AlPd4TiI2 (#44) by PBE+D3(BJ) -> distance from Pd to its farthest first-shell neighbor 2.885 angstrom